First-principles data

Compound & Space group & System & Functional & Result \\
\hline
hexagonal Ni$_{3}$Sn (11$\bar{2}$0) surface & P6$_{3}$/mmc & NM calculation & r²SCAN & work function Φ 4.3 eV \\
CaNi2PdO6 & Cmmm & - & r²SCAN+U & ρ 5.72 g/cm^3; formation energy ΔE$_{cp}$ relative to the most competing phases 141 meV per atom; electronic DOS g(E$_{F}$) 0.31 per eV per atom \\